- Hg6SSe2Te3 (P1), P_Te (site 1 of 3), substituted fraction x = 1/9: PET-OMat-S (machine-learned potential) substitution energy 0.87 eV
- zircon-type scandium orthophosphate: GGA-PBEsol lattice constant a 6.585 Å, lattice constant c 5.787 Å, density 3.704 g/cm³, mean distance to the nearest neighbour 1.646 Å, mean distance from Sc to its 8 nearest neighbours 2.201 Å [observed: a = 6.578, c = 5.796 Å (tetragonal), density 3.7 g/cm³ (tetragonal)]